Within RPBE ΔSCF on r2SCAN+rVV10 geometries, a surface Ir atom (bonded to 9 Ir, and to Si of the adsorbate; 1.2 Å below the adsorbate-free surface's top heavy atom) beside intact adsorbed SiH3 on Ir(111) slab with a p(2×2) array of O adatoms in threefold fcc positions (¼ monolayer) (adsorption density 0.98 nm⁻²) (remark: its lab check passed, but had no case like this; at best metastable, as a reacted form is lower) is found to have a BE(Ir 4f7/2) relative to the Fermi edge with single-line experimental calibration of 60.24 eV and an iridium 4f7/2 core-electron binding energy shift (ΔCEBE) from the same level in the substrate of -0.57 eV.